Q: What does PBEsol give for SrMgZn2Ga2 (P-3m1)?
A: The near-Fermi-level density of states (DOS, window half-width ≈ 0.2 eV) is 0.378 states/eV per atom.

Q: What does r2SCAN give for Ti$_{4}$C$_{2}$SnPb (P2/m)?
A: The near-Fermi-level density of states (DOS, window half-width ≈ 0.2 eV) is 0.604 states/eV per atom.

Task: estimate the r2SCAN result for Ru5Pt4Mn (P4/mmm) (remark: not the ground state; doubtful).
Answer: near-Fermi-level density of states (DOS, window half-width ≈ 0.2 eV) 1.256 states/eV per atom

Task: estimate the LDA result for Mn$_{2}$FeSn (P4/mmm) (on the lattice of Mn2FeGe).
Answer: near-Fermi-level density of states (DOS, window half-width ≈ 0.2 eV) 0.766 states/eV per atom, Fermi velocity averaged over the Fermi surface 2.788 10⁵ m/s, spin polarization around the Fermi energy 21.38 %, highest spin moment of any atom 1.789 μB, E$_{MAE}$ (easy axis > 0) 0.023 meV per atom and K$_{MCA}$ (> 0 for an easy axis) 0.310 MJ/m³

Q: What does LDA give for WAs$_{4}$ (C2/c)?
A: The near-Fermi-level density of states (DOS, window half-width ≈ 0.2 eV) is 0.273 states/eV per atom.

Task: estimate the r²SCAN+D3(BJ) result for La$_{2}$NBr$_{2}$ (P$\bar{3}$m1).
Answer: near-Fermi-level density of states (DOS, window half-width ≈ 0.2 eV) 0.378 states/eV per atom

Q: What does v2-sregTM give for hexagonal molybdenum phosphide (+1.2% shear strain between [11-20] and [0001])?
A: The near-Fermi-level density of states (DOS, window half-width ≈ 0.2 eV) is 0.401 states/eV per atom and the Fermi velocity averaged over the Fermi surface is 6.043 10⁵ m/s.

Q: What does vdW-DF-cx give for NiAg8 (I4/mmm)?
A: The near-Fermi-level density of states (DOS, window half-width ≈ 0.2 eV) is 0.344 states/eV per atom.

Task: estimate the SOGGA result for rocksalt scandium phosphide.
Answer: near-Fermi-level density of states (DOS, window half-width ≈ 0.2 eV) 0.134 states/eV per atom and relative energy E$_{rel}$ vs. the NiAs-type polymorph -131.0 meV per atom

Task: estimate the N12 result for Ru$_{9}$Al (P$\bar{6}$m2).
Answer: near-Fermi-level density of states (DOS, window half-width ≈ 0.2 eV) 0.816 states/eV per atom

Q: What does r2SCAN give for Rh$_{5}$Al$_{3}$ (Cmmm) (+1% biaxial strain in the (010) plane)?
A: The near-Fermi-level density of states (DOS, window half-width ≈ 0.2 eV) is 0.539 states/eV per atom, the E$_{strain}$ is 3.074 meV per atom and the avg. in-plane stress (+ = tension) is 3.495 GPa.

Q: What does OFR2 give for USi$_{3}$ (uranium trisilicide) (Pm$\bar{3}$m) (+1% biaxial strain in the (001) plane)?
A: The near-Fermi-level density of states (DOS, window half-width ≈ 0.2 eV) is 0.755 states/eV per atom, the Fermi velocity averaged over the Fermi surface is 4.232 10⁵ m/s, the E$_{strain}$ is 2.372 meV per atom and the avg. in-plane stress (+ = tension) is 2.629 GPa.